First-principles data

TiW5AlCu (space group Pmm2) was studied in HSE12s, where its density of states within about 0.4 eV of the Fermi level equals 0.690 states/eV per atom and its energy of mixing from TiW5Al2 and TiW5Cu2 in the P-4m2 structure equals 19.68 meV/atom. Ba2InTe4 (space group P2_1/m) was studied in DFT (LDA) (remark: doubtful: the k-points may have missed a band edge, or a crossing of bands), where its density of states within about 0.4 eV of the Fermi level equals 0.050 states/eV per atom. Within TM, Al_Co (site 3 of 4) in FeCo7 (space group P-6m2) (14.3% Al-doped) is found to have a density of states within about 0.4 eV of the Fermi level of 0.933 states/eV per atom, a spin polarisation near the Fermi level of -58.35 %, a net spin moment of the cell of 12.16 μB and a largest spin moment on one atom of 2.607 μB. Within DFT-r2SCAN, Ta_Sn in MnCo2Sn (space group Fm-3m) (1-in-8 replacement) is found to have a density of states within about 0.4 eV of the Fermi level of 0.498 states/eV per atom, a spin polarisation near the Fermi level of 7.14 %, a net spin moment of the cell of 41.71 μB and a largest spin moment on one atom of 3.601 μB.